Simulation summary

cubic niobium(IV) carbide (NbC) (Fm3̄m, no. 225), Os(Nb) by optB86b-vdW on r2SCAN geometries (remark: not checked against measurements) => defect formation energy of dissolved Os, chemical potentials fixed by bulk Os and bulk Nb 3.75 eV
amorphous Hf₂Si₂O₅N₂ with one added Ir atom, q = +3, midgap Fermi level, mean over the most stable site in each supercell by DD-PBE0 on r2SCAN geometries (remark: not checked against measurements; a learned potential made the glass) => solution energy relative to a free iridium atom -2.22 eV
cubic titanium monocarbide (TiC) (Fm3̄m, no. 225), Feᵢ by PBEsol on r2SCAN geometries (remark: not checked against measurements) => heat of solution of Fe from bulk iron 5.87 eV
VN (P-6m2), Au on N's site, rich limits set by the pure elements or spontaneous vacancies, ignoring other compounds by DFT-r2SCAN (remark: not checked against measurements) => defect formation energy of dissolved Au, V-rich chemical potentials, bulk Au reference 9.17 eV, defect formation energy of dissolved Au, N-rich chemical potentials, bulk Au reference 11.88 eV
cubic tungsten mononitride (WN) (Pm3̄m, no. 221), Pd(W) by PBEsol on r2SCAN geometries (remark: not checked against measurements) => defect formation energy of dissolved Pd, chemical potentials fixed by bulk Pd and bulk W 3.32 eV
TiB2 (P6/mmm), Bi on B's site, rich limits set by the pure elements or spontaneous vacancies, ignoring other compounds by optB86b-vdW on r2SCAN geometries (remark: not checked against measurements; may not be converged with the cell's size) => defect formation energy of dissolved Bi, Ti-rich chemical potentials, bulk Bi reference 10.31 eV, defect formation energy of dissolved Bi, B-rich chemical potentials, bulk Bi reference 11.96 eV
an extra Hf atom in amorphous TaN, relaxed from the largest voids, mean over sites by RPBE on r2SCAN geometries (remark: not checked against measurements; a learned potential made the glass; an estimate, as the glass settled further at some sites) => insertion energy relative to bulk Hf -0.45 eV
CoSi2 (Fm-3m), Ca on Co's site, rich limits set by the pure elements or spontaneous vacancies, ignoring other compounds by optB86b-vdW on r2SCAN geometries (remark: not checked against measurements) => defect formation energy of dissolved Ca, Co-rich chemical potentials, bulk Ca reference 4.73 eV, defect formation energy of dissolved Ca, Si-rich chemical potentials, bulk Ca reference 3.39 eV